Computed values

crystal & system & functional & remark & result \\
\hline
amorphous phase of In-Ga-Zn-O with 5:1:6 cation stoichiometry & Ga atom (bonded to 4 O; 2.80 Å from the defect) at interstitial H (charge -1; as a hydroxyl; nearest metals In at 2.7 Å, Zn at 2.7 Å, Ga at 2.8 Å, Zn at 2.8 Å and Zn at 3.3 Å) & LAK on r2SCAN geometries & such values missed their lab check; a learned potential made the glass; it may ionize in a larger cell; metals trap two of the electrons, and in HSE06 such forms are almost never as stable as charge +1 & ⁷¹Ga C_Q 17.7 MHz \\
amorphous In-Ga-Zn oxide (In:Ga:Zn = 1:3:6) & Ga atom (neighbours O at 1.85, 1.93, 2.02 and 2.14 Å; H at 1.60 Å; nearest metal Zn at 2.77 Å; 1.6 Å from the defect) at an O vacancy with one H 3.7 Å away (charge -1; as H on metal; the missing O was bonded to 1 Ga and 3 Zn; the metals nearest to the vacant site are Ga at 1.3 Å, Ga at 1.7 Å, Zn at 2.3 Å, Zn at 3.3 Å and Zn at 3.4 Å) & HSE06 on r2SCAN geometries & such values missed their lab check; a learned potential made the glass; metals trap two of the electrons, and in HSE06 such forms are almost never as stable as charge +1; the sign means little, as η is near 1 & ⁷¹Ga C_Q 23.5 MHz; EFG tensor asymmetry 0.98 \\